First-principles data

With AM05, we obtain for Mg5 Se4 Sr1 Te2 (No. 5) (remark: doubtful: it includes the strain energy of another functional's geometry) an energy of formation of -1.2 eV/atom.

Calculations on the (311) L12 NbRu3 surface (No. 221) (slab thickness = 4.6 Å) with r²SCAN yield a surface energy of 2.9 J/m2.

Calculations on As1 Cd1 In1 S1 (No. 160) with r²SCAN yield a volume of 27 Å³/atom.

Calculations on the (001) Au3 Bi2 In2 surface (No. 12) (slab thickness = 5.7 Å) with PBEsol yield a surface energy of 0.3 J/m2.

With r²SCAN, we obtain for B(i)⁰ in Ni1 Ta1 (No. 123) (supercell of 32 atoms, under nickel-rich conditions) a defect formation energy of 0.2 eV.

With PBEsol, we obtain for P substituting for O (site 5 of 5) in U3H2O10 (P-1) (1 in 20) a substitution energy of 6.3 eV.

Calculations on the (11-20) Cl6 Rb1 W1 surface (No. 166) (slab thickness = 14.2 Å) with r2SCAN+SOC yield a density of states within about 0.2 eV of the Fermi level of 1.126 states/eV per atom.

Calculations on the (010) ordered W0.5Mo0.5 surface (No. 67) (slab thickness = 6.7 Å) with r²SCAN yield a density of states within about 0.2 eV of the Fermi level of 0.848 states/eV per atom.

Calculations on Cd5 S5 Te1 Zn1 (No. 8) with HSE06 yield an energy of formation of -0.8 eV/atom.

With HISS, we obtain for Al2 Ga3 P3 Sb2 (No. 44) a theoretical smallest direct gap of 1.197 eV and a hole mass (harmonic mean over directions) of 0.264 m_e.

With r2SCAN+SOC, we obtain for Cd(Mg) (4-fold site) in β′-Mg9Si5 (substituted fraction x = 1/18) a density of states within about 0.4 eV of the Fermi level of 0.069 states/eV per atom.

With r²SCAN, we obtain for the (10-10) Hf6 P2 Pt1 surface (No. 189) (slab thickness = 12.7 Å) a surface energy of 1.7 J/m2.

With r²SCAN, we obtain for Pd(Pt)⁰ in Pd1 Pt1 Rh1 Sn1 (No. 47) (32-site supercell, all Δμ = 0 relative to the elemental phases) a defect formation energy of 0.0 eV.

With BLYP, we obtain for In1 Ru1 Si1 Zr6 (No. 174) an energy of formation of -0.4 eV/atom.

Calculations on Cl2 I2 Mg1 Rb2 (No. 139) with SevenNet-l3i5+D3(BJ) (machine-learned potential) yield a shear modulus (Hill average) of 9.11 GPa, a Young's modulus (Hill average) of 23.87 GPa, an elastic constant C11 of 37.38 GPa, an elastic constant C12 of 19.83 GPa, an elastic constant C13 of 9.91 GPa and an elastic constant C33 of 35.72 GPa.

With r²SCAN, we obtain for Ba2MgAu4Si3 (P-4m2) a density of states within about 0.4 eV of the Fermi level of 0.395 states/eV per atom.

Calculations on the (010) Sc2 Te3 surface (No. 11) (slab thickness = 6.1 Å) with HSE12s yield an electron affinity of 4.1 eV.

With r²SCAN, we obtain for Ta substituting for Al in monoclinic AlNbO4 (C2/m) (1 in 6) (remark: doubtful) a largest spin moment on one atom of 0.385 μB.

With HSE06, we obtain for the (11-20) surface of PtAgBi6 (R-3) (7.0 Å film) a work function of 4.0 eV.

With HSE06, we obtain for FeRh2Al3 (P4/mmm) a density of states within about 0.2 eV of the Fermi level of 0.191 states/eV per atom.

With GLLB-SC, we obtain for Ge2 N8 Si1 Sn3 (No. 8) a mean electron mass of 0.18 m_e.

With r2SCAN+rVV10, we obtain for a sheet of O1 Te1 Zr1 (No. 129) (N = 2 layers) a theoretical smallest direct gap of 1.185 eV.

With r²SCAN, we obtain for Al1 As2 B3 P2 (No. 156) a lattice constant a of 3.404 Å, a lattice constant c of 11.66 Å, a density of 3.851 g/cm³, a mean distance to the nearest neighbour of 2.058 Å and a shortest distance between two atoms of 1.978 Å.

With rev-vdW-DF2, we obtain for Fe1 Ti4 (No. 87) a theoretical band gap of 0.0 eV.

With rev-vdW-DF2, we obtain for a sheet of Hf4S5SeTe2 (Pm) (2 layers) a density of states within about 0.2 eV of the Fermi level of 0.163 states/eV per atom.

Calculations on the (110) surface of CoPtNi2 (P4mm) (5.5 Å film) with HSEsol yield a work function of 4.7 eV.

With mBEEF, we obtain for the (100) Ir1 Ta1 surface (No. 51) (slab thickness = 6.9 Å) a theoretical band gap of 0.0 eV.

With HSE06, we obtain for Ta(Mo)⁰ (next to 4 Mo and 4 Ta) in ordered Ta0.5Nb0.5Mo (No. 47) (32 atoms per supercell) a density of states within about 0.4 eV of the Fermi level of 0.637 states/eV per atom.

With PBEsol, we obtain for Cr2Pd3Pt5 (Pm) (remark: not the ground state) a theoretical band gap of 0.0 eV.

Calculations on the (0001) O3 Sc1 V1 surface (No. 148) (slab thickness = 9.3 Å) with HSE06 yield a largest spin moment on one atom of 1.647 μB.

Calculations on In substituting for Cd (site 1 of 5) in Cd5ZnSe6 (P1) (1 in 10) with BEEF-vdW (remark: doubtful: it includes the strain energy of another functional's geometry) yield a substitution energy of 0.7 eV.

Calculations on the (110) surface of Pt5Ni4 (I4/mmm) (5.7 Å film) with PBEsol yield a surface energy of 2.2 J/m2.